When the surface step AlH3(N(CH3)3)* → AlH2(N(CH3)3)* + H* on the Al/Rh-terminated RhAl(110) surface is calculated with RPBE//rev-vdW-DF2 (remark: this method puts whole depositions too far uphill), the reaction energy with each species adsorbed separately is -0.02 eV.

When gaseous Co(tfac)2 (tfac: trifluoroacetylacetonato) is calculated with PBE0-D3(BJ), the Co-O bond length (central atom to ligand) is 1.932 Å, the IAO atomic charge at the Co center is 1.37 e and the QTAIM charge on the central Co is 1.42 e.

When an inhibitor layer of 1,2,4-triazole (bound by triazole → C2H3N3*) on bare tungsten(110) (surface cell area 1.48 nm²) is calculated with rev-vdW-DF2//r2SCAN+rVV10 (remark: r2SCAN+rVV10 missed its lab check on layers' densities and losses; sensitive to the site), the saturation packing density, limited by available sites or by a loss of over 2.5 eV in energy gain relative to the first molecule is 3.4 molecules per nm².

We ran scalar-relativistic Hartree-Fock on the Al–Hf pair (neutral atoms, isolated) (lowest-energy state found, zero impact parameter, as a function of c.m. collision energy) (remark: not checked against measurements) and found that its distance of closest approach r_0 at E = 300 eV is 0.777 Å, its distance of closest approach r_0 at E = 1000 eV is 0.548 Å and its distance of closest approach r_0 at E = 3000 eV is 0.3796 Å.

When B on Si's site next to interstitial Cu in diamond cubic Si (Fd-3m) (charge 0, C3v symmetry) is calculated with DFT-r2SCAN (remark: further local modes may be missing), the shortest B–Si bond length at the defect (64-site supercell, single k-point) is 2.071 Å and the net spin magnetic moment is 0 μ_B.

When the first TS in the Zr-O bond-breaking reaction of HF2⁻(aq) with the ZrO2 model cluster ZrF3-OZr(OH)3 (3 further explicit waters, etchant at 1 mol/L, a path on which the metal first binds the new group; at this point: Zr-F forms and H transfer) is calculated with ωB97M-V/SMD//B3LYP-D4, the Wiberg bond index (WBI) for the Zr-O bond to the departing group is 1.02, the central Zr atomic charge (IAO) is 1.87 e, the q_IAO(leaving O) is -0.84 e and the Zr-F WBO (bond being formed) is 0.05.

When a surface Co atom (bonded to 7 Si, and to Si of the adsorbate; 0.4 Å below the adsorbate-free surface's top heavy atom) beside reacted SiHCl3 (split into Cl2Si (on Co and Si), H (on Si) and Cl (on Co and Si)) on adsorbate-free CoSi2(111) cut to expose an intact Si-Co-Si sandwich layer (surface coverage 0.91 nm⁻²) is calculated with PBEsol ΔSCF on r2SCAN+rVV10 geometries (remark: its lab check passed, but had no case like this; its calibration, in a metal, may not carry over; other products may be lower), the binding energy of the Co 2p3/2 photoemission line (zero at the Fermi level, calibrated using one measured line) is 778.92 eV.

When a vacancy–tin defect pair (V_{O}–Sn_{Hf}) in monoclinic HfO2 (charge -1, spin 1/2, on the O site with 3 Hf at a mean 2.08 Å, about C1 symmetry, nucleus: O with 2 Hf at 2.00 to 2.09 Å and 1 Sn at 2.12 Å, 2.12 Å from the atom with the most spin) is calculated with DFT-HSE06, the p-projected spin magnetization within the atom's PAW sphere is 0.023 electrons.

We ran r2SCAN with HSE06 band edges + a polaron self-interaction correction on indium at the niobium position in ferroelectric NbLiO3 (R3c, rhombohedral) and found that its zero-phonon line (ZPL) for electron capture at q = -1 is 3.65 eV, its reorganisation energy λ for electron capture by a centre of charge -1 is 1.38 eV, its average phonon energy ⟨ħω⟩ for electron trapping at a defect of charge -1 is 54 meV, its lower-bound Huang-Rhys factor for capture of an electron by the defect with charge -1 is 25.7, its classical CC-diagram barrier to nonradiative electron trapping by a defect of charge -1 is 0.93 eV and its free-to-bound emission linewidth at room temperature (electron capture in charge state -1) is 0.73 eV.

We ran ωB97M-V//r2SCAN+rVV10 with a CCSD(T) cluster correction on the reaction O-Sn(NMe2)3* + OH → O-Sn(NMe2)2(OH)* + NMe2 (ligand's substitution by a radical; following O-H* + Sn(NMe2)4 → O-Sn(NMe2)3* + HNMe2; the grafted Sn is bonded to one O of the surface) on low-cristobalite SiO2(101) with 4.9 single silanol groups per square nanometre (1.63 nm² supercell) (remark: not checked against measurements) and found that its reaction energy ΔE, separated reactants → separated products is -1.15 eV, its energy of the adsorbed products relative to the separated reactants, before desorption is -1.80 eV and its E_des (product) is 0.65 eV.

We ran rev-vdW-DF2 on OSiO adsorbed on Si-terminated NiSi2(111) and found that its adsorbate net charge from Bader charge analysis is -1.44 e, its adsorption-induced work function shift Δφ for a surface area of 1.15 nm² per adsorbate is 0.18 eV and its maximum harmonic vibrational wavenumber of the adsorbate is 822 cm^-1.

We ran HSE06//r2SCAN+rVV10 on surface-hydroxylated bixbyite Y2O3(111) (3.1 × 10¹⁴ bridging OH/cm²) after HF uptake of 2.1 × 10¹⁴ cm⁻² (1.94 nm² supercell) and found that its valence band edge of the top half of the slab, referenced to the vacuum level is -5.59 eV and its LUMO level of the upper half of the slab relative to vacuum is -0.91 eV.

We ran r2SCAN + a Boltzmann size-effect model on TiAl3-type Pd3Ta ((100) single crystal, in-plane transport perpendicular to [010], fully diffuse surface scattering (p = 0)) (remark: not checked against measurements; its bulk resistivity comes from a calculation that missed its lab check) and found that its resistivity of a 5 nm wide square wire at 295 K is 54.9 μΩ cm, its resistivity of a 10 nm wide square wire at 295 K is 33.4 μΩ cm and its resistivity of a 20 nm wide square wire at 295 K is 22.4 μΩ cm.

When gaseous La(iPr-fmd)2 (name: bis(N,N'-diisopropylformamidinato)lanthanum) is calculated with binary-encounter-Bethe (BEB) theory on Hartree-Fock orbitals with an ωB97M-V threshold (remark: not checked against measurements; Hartree-Fock's electronic state may differ from DFT's), the Maxwellian electron-impact ionization rate coefficient at T_e = 2 eV is 9.8e-15 m³/s, the Maxwellian electron-impact ionization rate coefficient at T_e = 3 eV is 2.9e-14 m³/s, the Maxwellian electron-impact ionization rate coefficient at T_e = 5 eV is 9.9e-14 m³/s and the Maxwellian electron-impact ionization rate coefficient at T_e = 10 eV is 3.8e-13 m³/s.

We ran r2SCAN molecular dynamics on one impact of a neutral 25 eV Ar atom on bare Si0.5Ge0.5(100), with buckled dimers (p(2×2)) (incident along the normal, aimed at a point 0.1 Å from the highest atom, which is Ge, on a line that passes 0.09 Å from Ge at the top and 1.84 Å from Ge 1.7 Å below the top, slab at 0 K, depths below the host's highest atom, negative above it) (remark: one trajectory, not a mean) and found that its increase in potential energy at t = 1.2 fs is 0.00 eV, its increase in potential energy at t = 7.1 fs is 0.13 eV, its increase in potential energy at t = 13.1 fs is 0.92 eV, its increase in potential energy at t = 19.2 fs is 4.35 eV, its increase in potential energy at t = 26.6 fs is 15.82 eV and its increase in potential energy at t = 31.3 fs is 8.26 eV.

When the gas-phase protolysis Rh(CH2CHCHCH2)Cp + HCOOH → Rh(CH2CHCHCH2)(HCOO) + CpH is calculated with PW6B95-D3(BJ)//ωB97X-D3(BJ) (remark: the same calculation in ωB97M-V missed its lab check on activation energies), the ΔH‡ (298 K, singlet path, vs. separated reactants) is 118.2 kJ mol⁻¹.